Within r²SCAN, Zr6ZnIn5 [Cmmm] is found to have a mean Bader basin volume (Zr) of 18.2 Å³, a mean Bader basin volume (Zn) of 20.3 Å³ and a mean Bader basin volume (In) of 25.4 Å³.
Sc4SbPTe2 [P2/m] was studied in r²SCAN, where its electrons per atom (filled shells, P 3p) equals 4.1, its band centre from the Fermi level (filled shells, P 3p) equals -3.53 eV, its electrons per atom (filled shells, Te 5s) equals 1.7, its band centre from the Fermi level (filled shells, Te 5s) equals -12.31 eV, its electrons per atom (filled shells, Te 5p) equals 4.7 and its band centre from the Fermi level (filled shells, Te 5p) equals -3.93 eV.